DFT results

According to PBEsol on HSE06 geometries, hafnium-site titanium adjacent to an oxygen monovacancy in ferroelectric orthorhombic HfO$_{2}$ (charge +1, spin 1/2, on the O site with 4 Hf at a mean 2.18 Å, about C1 symmetry, nucleus: O with 1 Ti at 1.91 Å and 2 Hf at 2.12 to 2.13 Å, 1.91 Å from the atom with the most spin) (remark: the electron may be partly the host's own) has an isotropic ¹⁷O hyperfine coupling a of 3.16 MHz, an axial ¹⁷O hyperfine coupling b (A∥ = a + 2b) of -0.78 MHz, a quadrupole coupling eQVzz/h of ¹⁷O of 1.38 MHz and a net spin on the atom (in its Voronoi cell) of -0.002 electrons.